Ta4VMo (P4/mmm) / mBEEF / D(E) averaged from about 0.2 eV below to about 0.2 eV above EF 1.191 states/eV per atom
CaFeNiAs2 (I-4m2) / LDA (remark: not the ground state) / D(E) averaged from about 0.2 eV below to about 0.2 eV above EF 0.652 states/eV per atom / spin polarization P close to the Fermi level 7.92 % / largest on-site spin moment 1.387 Bohr magnetons
(100) AuAg4In surface (C2/m, no. 12), 17.3 Å film / r2SCAN+SOC / D(E) averaged from about 0.2 eV below to about 0.2 eV above EF 0.286 states/eV per atom
(001) LaPtGe2 surface (Cmcm, no. 63), 6.6 Å film / rev-vdW-DF2 / D(E) averaged from about 0.2 eV below to about 0.2 eV above EF 0.796 states/eV per atom